The (1 0 1) facet of Au$_5$Cu$_4$Ge [P4/mmm, no. 123] (12.2 Å thin film) was studied in DFT (PBEsol), where its vacuum work function equals 4.73 eV.

Within DFT-LDA, the (010) surface of Ba2IrPdIn4 [Amm2] (4.5 Å film) is found to have a vacuum work function of 2.57 eV.

The (101) surface of Ba5Mg4In4 [C2/m] (14.1 Å film) was studied in HSE06 hybrid DFT, where its vacuum work function equals 2.49 eV.

The (10$\bar{1}$0) facet of MnIr$_3$Al$_2$ [P$\bar{3}$m1, no. 164] (3.7 Å thin film) was studied in r2SCAN meta-GGA (remark: doubtful), where its vacuum work function equals 4.71 eV.

The (0 0 1) facet of YNiAl$_3$ [Pnma, no. 62] (10.6 Å thin film) was studied in HSEsol, where its vacuum work function equals 2.95 eV.

Within HSE06 hybrid DFT, a (100)-cut slab of TaNb$_8$ (approximately 10 Å thick, with V on the outermost Nb sites) is found to have a vacuum work function of 3.48 eV.

Within BEEF-vdW, the (100) surface of LaAu2Zn2 [I4/mmm] (8.2 Å film) is found to have a vacuum work function of 3.83 eV.

Within HSE06 hybrid DFT, the (11-20) surface of Zr2TiVN4 [R3m] (6.2 Å film) is found to have a vacuum work function of 2.88 eV.

Within r2SCAN+D3(BJ), a 2D slab of PdSeS [P3m1, no. 156] (3-layer stack) (remark: doubtful) is found to have a vacuum work function of 4.98 eV.

Within optB88-vdW, the (1 0 0) facet of Zr$_3$TiN$_4$ [I4/mmm, no. 139] (11.2 Å thin film) is found to have a vacuum work function of 2.51 eV.

The (1 0 1) facet of Ti$_5$CuAl$_4$ [P4/mmm, no. 123] (5.5 Å thin film) was studied in HSE06 hybrid DFT, where its vacuum work function equals 3.69 eV.

Within r2SCAN meta-GGA, the (1 1 0) facet of V$_5$W$_4$Cr [P4/mmm, no. 123] (4.3 Å thin film) is found to have a vacuum work function of 4.73 eV.

The (100) surface of Sr2CuO2ClI [I4mm] (5.9 Å film) was studied in DFT (PBEsol), where its vacuum work function equals 4.07 eV.

Within vdW-DF2, the (11$\bar{2}$0) facet of CoAuAgSn$_2$ [P3m1, no. 156] (8.7 Å thin film) (remark: doubtful: the cells may differ in a second way, such as a distortion that only some of them made, so their differences needn't come from the stated change) is found to have a vacuum work function of 4.51 eV.

Within r2SCAN meta-GGA, the (100) surface of Hf2CuGe [P21/m] (9.9 Å film) is found to have a vacuum work function of 3.44 eV.

The (0001) surface of NiAl6 [R-3] (11.2 Å film) was studied in DFT-LDA, where its vacuum work function equals 4.18 eV.